Simulation summary

crystal  space group  method  remark  mixing energy relative to Cu2ZnSnS4 and Cu2ZnSnSe4 in the Pmn21 structure [meV per atom]
Cu4Zn2Sn2Se7S  P1  PBEsol+D3(BJ)  doubtful: it includes the strain energy of another functional's geometry  2.290